1. Ta12Os3Ir in #139: r2SCAN ρ 17.95 g cm⁻³, average nearest-neighbor distance ⟨d_NN⟩ 2.789 Å, a-axis length 6.437 Å, cell length c 13.10 Å, Ir-site bond length averaged over the 8 nearest neighbours 2.791 Å
2. Ru4Co2PtNi in #38: PBEsol (remark: without LO-TO splitting) highest-frequency Γ mode without LO–TO splitting 265 cm⁻¹